Computed values

[r²SCAN+rVV10] HfV₂N (Cmmm) (remark: doubtful: it includes the strain energy of another functional's geometry): enthalpy of formation = -0.92 eV/atom
[DFT (PBEsol)] BaSe2Mo2O11 (Cmc21), +1.5% biaxial strain in the (010) plane: energy relative to the unstrained structure = 1.948 meV per atom, direction-averaged in-plane stress σ_ip (positive for tension) = 1.487 GPa
[HSE06 hybrid DFT] PtRhNiAl3 (P4mm), +1.2% uniaxial strain along [110]: cell volume per atom = 13.2 Å³/atom
[WC] CsLaOTe (R3m): calculated VBM–CBM gap = 0.81 eV
[DFT (PBEsol)] KLaHf₂O₆ (Amm2), pressure: 7.5 GPa: cell volume per atom = 13.1 Å³/atom
[DFT (PBEsol)] LaF3 (P63/mmc), -2% uniaxial strain along [0001]: median energy of optical excitations = 11.39 eV, energy relative to the unstrained structure = 4.473 meV per atom, uniaxial tensile stress (negative in compression) = -4.991 GPa
[r2SCAN meta-GGA] CuCrTe₂ (Cm) (remark: not the ground state): mean Cu-site bond distance (CN = 5) = 2.606 angstrom
[r2SCAN meta-GGA] Cu₅Zn₄Tl (P4/mmm): cell volume per atom = 13.6 Å³/atom
[LAK] ordered LuTa₀.₅Nb₀.₅N₂O (Pm): electron band mass = 1.61 m_e
[r²SCAN+rVV10] ordered Sc₀.₅In₀.₅N (P3m1), -1.2% strain applied along the [0001] axis: electron band mass = 0.21 m_e
[r2SCAN meta-GGA] PdAgZnAl (F4̄3m), in the unit cell of PdAgZnIn: mean distance to the closest neighbouring atom = 2.783 angstrom, mean Al-site bond distance (CN = 8) = 2.783 angstrom
[r²SCAN+D3(BJ)-ATM] ordered Mo₀.₂₅W₀.₇₅Te₂ (Pm): DOS near E_F (about ±0.4 eV) = 0.236 states/eV per atom